| compound | space group | case | method | computed band gap [eV] | observed |
|---|---|---|---|---|---|
| Co₂NiAl | Pmmm, no. 47 | cell parameters taken from Co₂PtAl | DFT (PBEsol) | 0.0 | - |
| YZrS₂ | R3̄m, no. 166 | - | DFT (PBE) | 0.0 | - |
| RuWO5 | I4mm | at 1.5 GPa | DFT (PBE) | 0.0 | - |
| antifluorite dimagnesium stannide | - | external pressure of 2 GPa | r2SCAN0 | 1.1 | Mg2Sn (antifluorite, Fm-3m) at ambient pressure: band gap = 0.33 eV (0 K) |